DFT results

We ran rev-vdW-DF2 on an ordered monolayer of the phosphonic acid C6H7O3P (R-PO(OH)2 → RPO3H* + ½ H2, R = phenyl) on pristine (111) facet of Ni (3.85 molecules per nm², 2 per cell) (remark: not checked against measurements; uncertain by about 0.2 μB) and found that its change in the ferromagnetic slab's spin moment on coating is 0.2 μB per molecule.